First-principles data

crystal; space group; case; theory; remark; result
monoclinic HfO2; P2_1/c; Be-for-Hf substitution (Be_Hf), overall spin moment 1 μB when the defect charge is -1, 0 μB when it is -2; DD-r²SCAN + one-dimensional multiphonon theory with HSE06 coupling; "it has rearranged away from the named sites; one charge is never the lowest (negative U); the host also self-traps holes; from an extrapolated curve; near or past the s-wave limit, so it only shows fast capture; such values missed their lab check badly, and real capture can be far faster"; direct multiphonon capture cross-section at 300 K (hole capture at charge -2) 4.2e-13 cm²
4H-CSi; -; Ir interstitial defect (Ir_i), net magnetization 1 μB (q = +2), 0 μB (q = +1), metastable geometry for q = +2; DD-r²SCAN + one-dimensional multiphonon theory with HSE06 coupling; "one charge is never the lowest (negative U); from an extrapolated curve; such values missed their lab check badly, and real capture can be far faster"; direct multiphonon capture cross-section at 300 K (hole capture at charge +1) 4.3e-17 cm²